[scalar-relativistic CCSD(T)] isolated neutral Na–Nb atom pair, head-on approach along the lowest potential curve found, at the stated c.m. energy (remark: not checked against measurements; less sure, as one determinant describes the pair poorly): distance of closest approach (at 1 eV) = 2.081 Å, distance of closest approach (at 3 eV) = 1.843 Å, distance of closest approach (at 10 eV) = 1.528 Å